Simulation summary

crystal; space group; functional; energy above this phase of the most stable alternative polymorph from a structure search [meV atom⁻¹]
orthorhombic Ca₃LaGe₄; Pmm2; a search for other structures (r2SCAN, from learned potentials' guesses); 2